DFT results

Calculations on the surface reaction NH2NH_ads → NH2_ads + NH_ads over Ru(10-15) with harmonic transition-state theory on RPBE//rev-vdW-DF2 yield a log10(kf/s⁻¹) at 200 °C of 8.2, a log10(kf/s⁻¹) at 300 °C of 9.1, a log10(kf/s⁻¹) at 400 °C of 9.8 and a log10 of the reverse rate constant in s⁻¹ at 300 °C, per site at unit coverages of -9.6.
Calculations on one W adatom at the triangular-microfaceted B step of the Pt(111) surface with r2SCAN+rVV10 (remark: the adatom is metastable, as it's lower once it enters or rearranges the surface; the slab's magnetism may be an artefact) yield a relative energy of the lower-edge step site (terrace = 0) of -1.351 eV.
With r2SCAN on HSE06 geometries, we obtain for Ge on Si's site next to N on O's site in alpha-quartz SiO2 [P3221] (charge +1, spin 1, about C1 symmetry, nucleus: O with 1 Si at 1.63 Å and 1 Ge at 1.70 Å, 2.89 Å from the atom with the most spin) an eQV_zz/h at the ¹⁷O nucleus of -6.90 MHz and a site spin magnetisation (Voronoi-cell integration) of 0.026 electrons.
Calculations on the O-site Cl dopant in low-density a-InGaZnO4 (5.24 g/cc) (at an O site originally bonded to Zn at 1.99 Å, Zn at 2.00 Å, In at 2.05 Å, In at 2.16 Å) with HISS (remark: a learned potential made the glass; not checked against measurements; one site in one model; the ion has left its site, so it's more like an interstitial near a neutral vacancy; includes a lasting rearrangement of the glass) yield a trap depth Ec − Et (-/+) of -0.44 eV.
Calculations on a cobalt substitutional in Rh [Fm-3m] with r2SCAN (remark: not checked against measurements) yield a solution energy of Co relative to bulk Co of 0.20 eV.
With transition-state theory on r2SCAN+rVV10, we obtain for the reaction MoO2Cl2 → MoO2Cl2* (between the inhibitors) at a full inhibitor layer of aniline (bound by aniline → C6H6N* + ½ H2; 4.5 per nm²) on pristine (100) surface of TiN (1.78 nm² cell, gas at 10 Pa) (remark: not checked against measurements; from a constrained structure, not a true saddle; its electronic state is in doubt; the top may be a constrained point on the way into the layer; with estimated vibrations) an Arrhenius parameter Ea for the rate constant from the adsorbed state at 400 °C of 1.16 eV, a lg(A/s⁻¹) for the forward reaction of the adsorbed reactant, T = 400 °C of 12.2 and a log10 of the forward rate constant from the adsorbed state (s⁻¹) at 400 °C of 3.5.
Calculations on one CH4 molecule in Si4O5N2 in non-crystalline form (at one cell's bottleneck, in a ring of 9 Si, 2 N and 7 O atoms, centred 1.94 Å from the nearest atom of the undisturbed glass, closest contact H to N 2.05 Å) with r2SCAN+rVV10 (remark: a learned potential made the glass) yield a distance covered in the barrier-crossing hop of 3.6 Å, a maximum net displacement of a glass atom in the jump over the barrier of 0.5 Å, a single-jump Ea from the less stable side (coarser settings) of 0.35 eV and an energy barrier for that single jump from its lower-energy side at coarser settings of 2.23 eV.
Calculations on the reaction O-H* + SiH2(NEt2)2 → O-SiH2(NEt2)* + HNEt2 (first ligand exchange) on hydroxylated m-HfO2(-111), OH_t = 2.3 nm⁻² and OH_br = 2.3 nm⁻² (t = terminal, br = bridging) (1.31 nm² cell) with r2SCAN+rVV10 (remark: the reference surface relaxed to a lower form) yield a ZPE shift of the forward reaction barrier, from the adsorbed state of -0.11 eV, a ZPE correction to the transition state energy, referenced to the separated reactants of -0.08 eV, a change in zero-point energy on adsorption, before reaction of 0.03 eV and a change in zero-point energy from the separated reactants to the separated products of 0.02 eV.
Calculations on the reaction O-H* + Hf(NMe2)4 → O-Hf(NMe2)3* + HNMe2 (Hf(NMe2)4 = tetrakis(dimethylamido)hafnium) on β-Si3N4(0001) with 6.0 OH/nm² and 6.0 NH/nm² (1.50 nm² cell) with r2SCAN+rVV10 (remark: the slab has a lower form) yield a Bader charge of the reacting O atom at the transition state of -1.53 e, a Bader charge of the reacting H atom at the transition state of 0.58 e, a Bader charge of the reacting Hf atom at the transition state of 2.39 e and a Bader charge of the reacting N atom at the transition state of -1.25 e.
With PBEsol + Landauer transport, we obtain for the asymmetric 51.7° grain boundary (6 -8 5)/(2 0 -1) (Σ25) in bcc Mo (remark: the same calculation in r2SCAN missed its lab check) a specific resistance of 0.912 fΩ m², an average probability of electron reflection of 53.1 % and a ballistic Landauer conductance per unit area of 0.5827 ×10¹⁵ S/m².
Calculations on ZrO2:Sr (6.25 cat%) in the monoclinic P21/c phase with compensating V_O on 3.12% of sites (stress-free, one quasi-random Zr30Sr2O62 cell) with r2SCAN+rVV10 yield a CN_eff(Sr) of 5.7, an average bond length of Sr of 2.392 Å, a CN_eff(Zr) of 6.5, an average bond length of Zr of 2.136 Å, a CN_eff(O) of 3.3 and an average bond length of O of 2.143 Å.
Calculations on w-AlN:B with B at 2.08% of cation sites (stress-free, one quasi-random Al47BN48 cell, single domain) with r2SCAN+rVV10 yield a piezoelectric tensor component e33 at fixed internal coordinates of -0.43 C/m², an e33, ionic part of 1.92 C/m² and a clamped-ion elastic constant C33 of 479 GPa.